HSEsol predicts that a neutral vacant Nb site (Va_Nb) in Nb2 Pd9 Zn1 in P4/mmm, No. 123 (supercell size: 24 atoms) has a near-Fermi-level density of states (DOS, window half-width ≈ 0.4 eV) of 0.465 states/eV per atom. revTPSS predicts that Hf1 Sb1 Y1 in P4/nmm, No. 129 has a near-Fermi-level density of states (DOS, window half-width ≈ 0.4 eV) of 0.772 states/eV per atom. DFT (PBEsol) gives a neutral vacant Ge site (Va_Ge) (site 2 of 7) in Ge7 Si2 Sn3 in P3m1, No. 156 (supercell size: 36 atoms) a near-Fermi-level density of states (DOS, window half-width ≈ 0.4 eV) of 0.236 states/eV per atom. HSE06 hybrid DFT predicts that a neutral La vacancy in Ca2La4As3N2 in I4/mmm (33-atom cell) has a near-Fermi-level density of states (DOS, window half-width ≈ 0.4 eV) of 0.019 states/eV per atom. MVS predicts that Ta2W3Mo2 in C2/m has a near-Fermi-level density of states (DOS, window half-width ≈ 0.4 eV) of 0.513 states/eV per atom. r2SCAN+SOC predicts that a Na-for-Ir substitution (Na_Ir) in L10 NbIr (substituted fraction x = 1/16) has a near-Fermi-level density of states (DOS, window half-width ≈ 0.4 eV) of 0.727 states/eV per atom. AM05 predicts that a neutral Sn-on-Ca antisite (site 1 of 3) in Ca5Au2Sn in Fmmm (32-atom cell) has a near-Fermi-level density of states (DOS, window half-width ≈ 0.4 eV) of 0.646 states/eV per atom. HSE06 hybrid DFT predicts that neutral Pt on the Y site (Pt_Y) in Pt2 Y1 Zn1 in P4/mmm, No. 123 (supercell size: 32 atoms) has a near-Fermi-level density of states (DOS, window half-width ≈ 0.4 eV) of 0.234 states/eV per atom. HSE06 hybrid DFT predicts that a neutral vacant La site (Va_La) in Ir2 La1 Ti2 in I4/mmm, No. 139 (supercell size: 25 atoms) has a near-Fermi-level density of states (DOS, window half-width ≈ 0.4 eV) of 0.700 states/eV per atom. DFT (PBEsol) predicts that an Ir-for-Ru substitution (Ir_Ru) (site 2 of 2) in Nb1 Ru3 in I4/mmm, No. 139 (substituted fraction x = 1/24) has a near-Fermi-level density of states (DOS, window half-width ≈ 0.4 eV) of 1.033 states/eV per atom. HSE06 hybrid DFT gives neutral Mo on the Hf site (Mo_Hf) (8-fold site) in Ge6 Hf5 Mo5 in P321, No. 150 (supercell size: 32 atoms) a near-Fermi-level density of states (DOS, window half-width ≈ 0.4 eV) of 0.493 states/eV per atom. DFT (PBEsol) predicts that Co1 In1 Rh1 Sc1 in F-43m, No. 216 has a near-Fermi-level density of states (DOS, window half-width ≈ 0.4 eV) of 0.460 states/eV per atom. WC gives Nb3 Ti4 in P21/m, No. 11 a near-Fermi-level density of states (DOS, window half-width ≈ 0.4 eV) of 1.546 states/eV per atom. HSE06 hybrid DFT gives an Al-for-Si substitution (Al_Si) (site 3 of 3) in Ga1 Ir3 Si4 Y2 in C222, No. 21 (substituted fraction x = 1/12) a near-Fermi-level density of states (DOS, window half-width ≈ 0.4 eV) of 0.359 states/eV per atom. HSE06 hybrid DFT gives Fe1 Mn1 V6 Zr1 in Cm, No. 8 a near-Fermi-level density of states (DOS, window half-width ≈ 0.4 eV) of 0.654 states/eV per atom. vdW-DF3-opt1 gives F1 P1 Rh1 Sr1 in P4/nmm, No. 129 a near-Fermi-level density of states (DOS, window half-width ≈ 0.4 eV) of 0.453 states/eV per atom. HSE06 hybrid DFT predicts that neutral Mn on the Cu site (Mn_Cu) (4-fold site) in Cu2 Mn1 O5 in C2/m, No. 12 (supercell size: 32 atoms) has a near-Fermi-level density of states (DOS, window half-width ≈ 0.4 eV) of 0.085 states/eV per atom, a spin polarization near the Fermi level of 99.31 %, a total spin moment m_s of the cell of 4 μB and a highest spin moment of any atom of 2.868 μB. MVS predicts that a Fe-for-Ti substitution (Fe_Ti) (15-fold site) in D88 pentatitanium trisilicide (substituted fraction x = 1/20) has a near-Fermi-level density of states (DOS, window half-width ≈ 0.4 eV) of 0.704 states/eV per atom, a total spin moment m_s of the cell of 0.025 μB and a highest spin moment of any atom of 0.044 μB. r2SCAN meta-GGA predicts that a Ni-for-Pd substitution (Ni_Pd) (10-fold site) in Ga1 Hf1 Pd1 in P-62c, No. 190 (substituted fraction x = 1/12) has a near-Fermi-level density of states (DOS, window half-width ≈ 0.4 eV) of 0.368 states/eV per atom. r2SCAN+SOC gives neutral Zr on the Ti site (Zr_Ti) in Hf3 N6 Ti2 Zr1 in P4/mmm, No. 123 (supercell size: 48 atoms) a near-Fermi-level density of states (DOS, window half-width ≈ 0.4 eV) of 0.373 states/eV per atom. DFT (PBEsol) gives a neutral C vacancy (site 6 of 6) in W3MoSi2C6 in P3m1 (48-atom cell) a near-Fermi-level density of states (DOS, window half-width ≈ 0.4 eV) of 0.450 states/eV per atom. r2SCAN meta-GGA gives an Al-for-Sn substitution (Al_Sn) (site 1 of 2) in In1 La12 Sn3 in P4/mmm, No. 123 (substituted fraction x = 1/6) a near-Fermi-level density of states (DOS, window half-width ≈ 0.4 eV) of 1.149 states/eV per atom. r2SCAN meta-GGA predicts that a Co-for-Ti substitution (Co_Ti) in cubic titanous fluoride (substituted fraction x = 1/8) (remark: doubtful: the run may have ended in a false, metastable or unconverged electronic or spin state) has a near-Fermi-level density of states (DOS, window half-width ≈ 0.4 eV) of 0.477 states/eV per atom, a spin polarization near the Fermi level of 45.61 %, a total spin moment m_s of the cell of 8.381 μB and a highest spin moment of any atom of 2.535 μB. DFT (PBEsol) predicts that a neutral Al interstitial in Ca2Zn4AlGe3 in P-4m2 (40-atom cell) has a near-Fermi-level density of states (DOS, window half-width ≈ 0.4 eV) of 0.234 states/eV per atom. DFT-LDA gives neutral Ag on the Ba site (Ag_Ba) in Ag1 Ba1 O2 in P4/mmm, No. 123 (supercell size: 32 atoms) a near-Fermi-level density of states (DOS, window half-width ≈ 0.4 eV) of 0.580 states/eV per atom. r2SCAN meta-GGA gives neutral Al on the Mo site (Al_Mo) in Al1 Mo2 Ti3 in P4/mmm, No. 123 (supercell size: 24 atoms) a near-Fermi-level density of states (DOS, window half-width ≈ 0.4 eV) of 0.874 states/eV per atom. DFT (PBEsol) predicts that an As-for-Ge substitution (As_Ge) (site 2 of 6) in Ge6 Pb1 Si5 in P3m1, No. 156 (substituted fraction x = 1/18) has a near-Fermi-level density of states (DOS, window half-width ≈ 0.4 eV) of 0.212 states/eV per atom. r2SCAN+rVV10 predicts that Cs2IrClBr5 in I4mm has a near-Fermi-level density of states (DOS, window half-width ≈ 0.4 eV) of 0.565 states/eV per atom, a spin polarization near the Fermi level of -52.60 % and a highest spin moment of any atom of 0.547 μB. HSEsol gives a Ge-for-Si substitution (Ge_Si) in Al3 Fe2 Si1 in Fd-3m, No. 227 (substituted fraction x = 1/4) a near-Fermi-level density of states (DOS, window half-width ≈ 0.4 eV) of 0.307 states/eV per atom. BEEF-vdW predicts that Ag1 Hf3 in Pm-3n, No. 223 has a near-Fermi-level density of states (DOS, window half-width ≈ 0.4 eV) of 1.122 states/eV per atom. optB88-vdW gives Pt5 Zn6 in Immm, No. 71 a near-Fermi-level density of states (DOS, window half-width ≈ 0.4 eV) of 0.240 states/eV per atom. DFT (PBEsol) predicts that As substituting for Ta in rock-salt TaC in Fm-3m (1 in 27) has a near-Fermi-level density of states (DOS, window half-width ≈ 0.4 eV) of 0.290 states/eV per atom.